crystal; space group; system; functional; remark; result; observed
silicon(IV) selenide (SiSe₂); I-42d, tetragonal; F-for-Se substitution; HSE06; -; "trap level Et − Ev (+/0) 1.54 eV; trap depth Ec − Et (+/0) 1.73 eV; trap level Et − Ev (0/−) 1.99 eV; trap depth Ec − Et (0/−) 1.28 eV"; -
Ba₄InIr₃O₁₂; C2/m, monoclinic; -; r2SCAN; -; net spin moment 0.00 Bohr magnetons per atom; -
Y₆TeO₁₂; R-3, rhombohedral; interstitial Te; r2SCAN with HSE06 band edges; further charges may be stable; "trap level Et − Ev (6+/4+) 1.21 eV; trap depth Ec − Et (6+/4+) 3.53 eV; trap level Et − Ev (4+/2+) 2.17 eV; trap depth Ec − Et (4+/2+) 2.58 eV"; -
LiZnCl3; Cmc21; -; r2SCAN+rVV10; -; mean atomic volume 21.3 A^3/atom; -
BaBiSe₂F; P4/nmm, tetragonal; Se-site vacancy, site 2c at 0.25 0.25 0.8; r2SCAN+rVV10 with HSE06 band edges; "further charges may be stable; By its imaginary polar vibration the perfect crystal would distort at 0 K, and these numbers are for the undistorted form"; "trap level Et − Ev (2+/+) 1.04 eV; trap depth Ec − Et (2+/+) 0.00 eV; trap level Et − Ev (+/0) 1.04 eV; trap depth Ec − Et (+/0) 0.00 eV"; -
zinc carbodiimide (ZnCN₂); I-42d, tetragonal; (100) surface plane, outermost layer Zn, subsurface CN₂, from the bulk band edges; r2SCAN; -; CBM depth below vacuum 2.33 eV; -
GdₓCa₁₋ₓTiO₃ (x = 0.125); Pnma, orthorhombic; statistically disordered mixed crystal; r2SCAN+U; -; "average magnitude of the local Gd spin moment (atomic spheres) 6.86 μB; average magnitude of the local Ti spin moment (atomic spheres) 0.10 μB"; -
K3VO3S; P21/m; Mo on V's site; r2SCAN with HSE06 band edges; further charges may be stable; FWHM at 300 K of the luminescence from hole capture by a centre of charge 0 0.67 eV; -
monoclinic Ba₂CoSi₂O₇; -; (110) surface plane, outermost layer O, subsurface O and Si, from the bulk band edges; HSE06; -; CBM depth below vacuum 1.06 eV; -
Bi₂Mg₄O₉; P-3c1, trigonal; interstitial Bi; DD-RSH-CAM; further charges may be stable; "trap level Et − Ev (2+/+) 3.34 eV; trap depth Ec − Et (2+/+) 0.66 eV; trap level Et − Ev (+/0) 3.96 eV; trap depth Ec − Et (+/0) 0.04 eV"; -
pseudobrookite-type dialuminium titanium pentaoxide; -; Si-for-Al substitution; r2SCAN with HSE06 band edges; further charges may be stable; "trap level Et − Ev (+/0) 3.75 eV; trap depth Ec − Et (+/0) 1.00 eV"; -
Ge₂SeS; P2₁/m, monoclinic; F-for-Se substitution; DD-RSH-CAM; -; "trap level Et − Ev (+/−) 1.03 eV; trap depth Ec − Et (+/−) 0.47 eV"; -
BiGaIr₂S₆; P2₁/m, monoclinic; Si-for-Ga substitution, in the growth that favours it most; r2SCAN with HSE06 band edges; -; "energy of formation for net charge +1 with the electron chemical potential at the VBM -0.18 eV; energy of formation for net charge 0 with the electron chemical potential at the VBM 1.42 eV; energy of formation for net charge -1 with the electron chemical potential at the VBM 3.04 eV"; -
Ca2V2O7; C2/m; interstitial H; r2SCAN with HSE06 band edges; -; "unpaired-spin count for q = +1 0.00; unpaired-spin count for q = 0 1"; -
Pu(HF₂)F₃; C2/c, monoclinic; -; r2SCAN+rVV10; -; heat of formation -3.12 eV per atom; -
Mg₂ZrN₂; P-3m1, trigonal; -; r2SCAN+rVV10; -; "exfoliation energy (E_exf) 136.4 meV Å⁻²; energy per atom required to isolate a layer from the bulk 240 meV atom⁻¹; exfoliation energy E_exf referenced to a more stable stacking sequence 140.8 meV Å⁻²; density of states D(EF) of the free-standing layer 0.23 per eV per atom; Φ_monolayer 4.54 eV"; -
NaBS₂O₈; P2/c, monoclinic; B-site vacancy; HSE06; -; "trap level Et − Ev (+/0) 1.23 eV; trap depth Ec − Et (+/0) 7.01 eV; trap level Et − Ev (0/−) 2.62 eV; trap depth Ec − Et (0/−) 5.63 eV; trap level Et − Ev (−/2−) 3.04 eV; trap depth Ec − Et (−/2−) 5.20 eV"; -
CoV₂Se₄; C2/m, monoclinic; (40-1) surface plane, outermost layer Co₀.₅Se₀.₅ (out of CoSe₂), subsurface a half-occupied layer of V, a half-occupied layer of Se, a half-occupied layer of Se, a half-occupied layer of V, Co₀.₅Se₁.₅ (out of CoSe₂) and V; r2SCAN; -; isotropic part of the surface stress tensor (positive for tension) 0.5 N/m; -
Hf₃ZrO₈; P1, triclinic; Fe-for-Hf substitution, site 1a at 0.53 0.5 0.94; HSE06; -; "trap level Et − Ev (+/0) 0.53 eV; trap depth Ec − Et (+/0) 5.25 eV; trap level Et − Ev (0/−) 0.68 eV; trap depth Ec − Et (0/−) 5.10 eV; trap level Et − Ev (−/2−) 3.21 eV; trap depth Ec − Et (−/2−) 2.57 eV"; -
germanium(II) telluride (GeTe); Pnma, orthorhombic; (101) surface plane, outermost layer Ge, subsurface Ge, from the bulk band edges; HSE06; -; CBM depth below vacuum 4.06 eV; GeTe (R3m): electron affinity = 4.2 eV (2e+20 carriers per cm³, from Al-Al2O3-GeTe junction, tunnelling)
W1.5Ta0.5B; I4/mcm; random alloy; r2SCAN; The cell didn't keep the structure that is given, since the atoms of one kind of site moved 0.16 Å together, so its values are those of a distorted form; heat of formation -0.37 eV per atom; -
Be2TeSe; I-42d; Li on Be's site; r2SCAN with HSE06 band edges; further charges may be stable; "unpaired-spin count for q = 0 1; unpaired-spin count for q = -1 0.00"; -
Ac₃Si₂S₈I; C2/c, monoclinic; antisite Si on the S sublattice, site 8f at 0.22 0.43 0.41; HSE06; further charges may be stable; "trap level Et − Ev (0/−) 2.31 eV; trap depth Ec − Et (0/−) 1.69 eV; trap level Et − Ev (−/2−) 2.90 eV; trap depth Ec − Et (−/2−) 1.11 eV"; -
ScₓBi₁₋ₓVO₄ (x = 0.875); I4₁/amd, tetragonal; statistically disordered mixed crystal; r2SCAN; -; heat of formation -3.00 eV per atom; -